GeO$_{2}$ on (110)-oriented Ge, model's only Ge atom bonded to three O and one H in the amorphous GeO2 in a stack | PBEsol on HSE06 geometries (remark: atoms' shifts narrowly missed their lab check; one small model of the interface; includes this model's interface dipole) | initial-state Ge 2p binding-energy shift (relative to the mean line inside the Ge) -0.25 eV